Compound & Space group & Functional & Remark & Result \\
\hline
AlZnGd3S7 & P6_3 & r²SCAN and HSE06 & signs depend on the cell's orientation & piezoelectric stress coefficient e14 0.05 C/m2; piezoelectric stress coefficient e15 0.10 C/m2; piezoelectric stress coefficient e31 -0.16 C/m2; piezoelectric stress coefficient e33 -1.02 C/m2 \\
Y15LuO24 & C2 & DFT-r2SCAN & signs depend on the cell's orientation & piezoelectric stress coefficient e14 -0.01 C/m2; piezoelectric stress coefficient e16 -0.01 C/m2; piezoelectric stress coefficient e21 -0.02 C/m2; piezoelectric stress coefficient e22 -0.01 C/m2; piezoelectric stress coefficient e23 -0.02 C/m2; piezoelectric stress coefficient e25 0.00 C/m2 \\
LiMoP2O7 & P21 & r²SCAN+U and HSE06 & signs depend on the cell's orientation & piezoelectric stress coefficient e34 -0.11 C/m2; piezoelectric stress coefficient e36 0.00 C/m2 \\
lizardite (Mg3Si2O9H4) & P31m & r²SCAN+rVV10 and r²SCAN & signs depend on the cell's orientation & piezoelectric stress coefficient e11 0.17 C/m2; piezoelectric stress coefficient e15 0.04 C/m2; piezoelectric stress coefficient e31 0.22 C/m2; piezoelectric stress coefficient e33 0.53 C/m2 \\
AgPN2 & I-42d & DFT-r2SCAN & signs depend on the cell's orientation & piezoelectric stress coefficient e14 0.23 C/m2; piezoelectric stress coefficient e36 0.20 C/m2 \\
YKSiS4 & P2_1 & DFT-r2SCAN & signs depend on the cell's orientation & piezoelectric stress coefficient e34 -0.07 C/m2; piezoelectric stress coefficient e36 0.03 C/m2 \\
Al2ZnSe2S2 & C2 & DFT-r2SCAN & signs depend on the cell's orientation & piezoelectric stress coefficient e34 -0.09 C/m2; piezoelectric stress coefficient e36 0.00 C/m2 \\
CoMn2SiO4 & Cm & r²SCAN+U and HSE06 & signs depend on the cell's orientation & piezoelectric stress coefficient e31 0.21 C/m2; piezoelectric stress coefficient e32 -0.11 C/m2; piezoelectric stress coefficient e33 0.53 C/m2; piezoelectric stress coefficient e35 -0.11 C/m2 \\